First-principles data

r²SCAN+rVV10 predicts that PbBiO2(NO3) in Cm has a number of 6p electrons per bismuth atom in filled states of 1.4, a DOS-weighted average of E − E_VBM over occupied Bi 6p states of -3.39 eV, a number of 2p electrons per nitrogen atom in filled states of 1.8, a DOS-weighted average of E − E_VBM over occupied N 2p states of -8.81 eV, a number of 2p electrons per oxygen atom in filled states of 4.7 and a DOS-weighted average of E − E_VBM over occupied O 2p states of -3.45 eV. r²SCAN+U gives PbCr3(BO3)4 in R32 a number of 2p electrons per boron atom in filled states of 1.0, a boron 2p band centre (filled states only, Fermi level at zero) of -5.50 eV, a number of 2p electrons per oxygen atom in filled states of 4.9 and an oxygen 2p band centre (filled states only, Fermi level at zero) of -3.89 eV. DFT-r2SCAN predicts that LaAuZn in P6_3/mmc has a number of 5d electrons per lanthanum atom in filled states of 2.5, a lanthanum 5d band centre (filled states only, Fermi level at zero) of -2.34 eV, a number of 4f electrons per lanthanum atom in filled states of 0.2, a lanthanum 4f band centre (filled states only, Fermi level at zero) of -1.78 eV, a number of 5d electrons per gold atom in filled states of 9.6 and a gold 5d band centre (filled states only, Fermi level at zero) of -4.93 eV. r²SCAN+rVV10 predicts that C16H48Si8 in P-1 has a number of 3p electrons per silicon atom in filled states of 2.4, a number of 2p electrons per carbon atom in filled states of 3.6, a DOS-weighted average of E − E_VBM over occupied C 2p states of -4.39 eV, a number of 1s electrons per hydrogen atom in filled states of 0.6 and a DOS-weighted average of E − E_VBM over occupied H 1s states of -4.80 eV. DFT-r2SCAN predicts that Y3Sc3IrTe2 in P-62m has a number of 5s electrons per tellurium atom in filled states of 1.6, a tellurium 5s band centre (filled states only, Fermi level at zero) of -12.82 eV, a number of 5p electrons per tellurium atom in filled states of 4.5 and a tellurium 5p band centre (filled states only, Fermi level at zero) of -4.64 eV. DFT-r2SCAN gives Li3Mg2SbO6 in C2/m a number of 5s electrons per antimony atom in filled states of 0.7, a DOS-weighted average of E − E_VBM over occupied Sb 5s states of -7.02 eV, a number of 5p electrons per antimony atom in filled states of 1.1, a DOS-weighted average of E − E_VBM over occupied Sb 5p states of -3.98 eV, a number of 2p electrons per oxygen atom in filled states of 5.3 and a DOS-weighted average of E − E_VBM over occupied O 2p states of -1.69 eV. DFT-r2SCAN predicts that LaMg2AuSn in I4mm has a number of 5s electrons per tin atom in filled states of 1.5, a tin 5s band centre (filled states only, Fermi level at zero) of -7.43 eV, a number of 5p electrons per tin atom in filled states of 3.7 and a tin 5p band centre (filled states only, Fermi level at zero) of -2.05 eV. r²SCAN+U predicts that NaAc4Co3O12 in Im-3 has a number of 3d electrons per cobalt atom in filled states of 6.9, a cobalt 3d band centre (filled states only, Fermi level at zero) of -3.44 eV, a number of 6d electrons per actinium atom in filled states of 1.0, an actinium 6d band centre (filled states only, Fermi level at zero) of -2.73 eV, a number of 5f electrons per actinium atom in filled states of 0.4 and an actinium 5f band centre (filled states only, Fermi level at zero) of -2.41 eV. DFT-r2SCAN predicts that BiCuO2 in Immm has a number of 2p electrons per oxygen atom in filled states of 5.1 and a DOS-weighted average of E − E_VBM over occupied O 2p states of -3.95 eV. DFT-r2SCAN gives Ti6O2N in Pnnm a number of 3d electrons per titanium atom in filled states of 2.8, a titanium 3d band centre (filled states only, Fermi level at zero) of -1.74 eV, a number of 2p electrons per oxygen atom in filled states of 4.9, an oxygen 2p band centre (filled states only, Fermi level at zero) of -7.31 eV, a number of 2p electrons per nitrogen atom in filled states of 4.2 and a nitrogen 2p band centre (filled states only, Fermi level at zero) of -5.21 eV. r²SCAN+rVV10 predicts that C9H7ClN2 in P-1 has a number of 2p electrons per carbon atom in filled states of 2.7, a DOS-weighted average of E − E_VBM over occupied C 2p states of -4.59 eV, a number of 1s electrons per hydrogen atom in filled states of 0.7, a DOS-weighted average of E − E_VBM over occupied H 1s states of -4.95 eV, a number of 2p electrons per nitrogen atom in filled states of 3.5 and a DOS-weighted average of E − E_VBM over occupied N 2p states of -3.50 eV. DFT-r2SCAN gives Ag3Br2F in Cmc2_1 a number of 4d electrons per silver atom in filled states of 9.9, a DOS-weighted average of E − E_VBM over occupied Ag 4d states of -2.43 eV, a number of 4p electrons per bromine atom in filled states of 5.5, a DOS-weighted average of E − E_VBM over occupied Br 4p states of -3.09 eV, a number of 2p electrons per fluorine atom in filled states of 5.7 and a DOS-weighted average of E − E_VBM over occupied F 2p states of -3.93 eV. DFT-r2SCAN gives Ba2InSn3 in Fmmm a number of 5p electrons per barium atom in filled states of 6.0, a barium 5p band centre (filled states only, Fermi level at zero) of -14.06 eV, a number of 5s electrons per indium atom in filled states of 1.3, an indium 5s band centre (filled states only, Fermi level at zero) of -6.00 eV, a number of 5p electrons per indium atom in filled states of 2.4 and an indium 5p band centre (filled states only, Fermi level at zero) of -2.74 eV. DFT-r2SCAN gives TmAuIn in P-62m a number of 5d electrons per thulium atom in filled states of 2.1, a thulium 5d band centre (filled states only, Fermi level at zero) of -2.71 eV, a number of 5d electrons per gold atom in filled states of 9.5, a gold 5d band centre (filled states only, Fermi level at zero) of -5.39 eV, a number of 5s electrons per indium atom in filled states of 1.2 and an indium 5s band centre (filled states only, Fermi level at zero) of -6.20 eV. DFT-r2SCAN gives HfRuPtAl in I-4m2 a number of 5d electrons per hafnium atom in filled states of 2.9, a hafnium 5d band centre (filled states only, Fermi level at zero) of -3.56 eV, a number of 4d electrons per ruthenium atom in filled states of 7.5, a ruthenium 4d band centre (filled states only, Fermi level at zero) of -2.45 eV, a number of 5d electrons per platinum atom in filled states of 8.8 and a platinum 5d band centre (filled states only, Fermi level at zero) of -4.60 eV. DFT-r2SCAN predicts that Bi2ZnO4 in C2/m has a number of 2p electrons per oxygen atom in filled states of 5.1 and a DOS-weighted average of E − E_VBM over occupied O 2p states of -2.75 eV.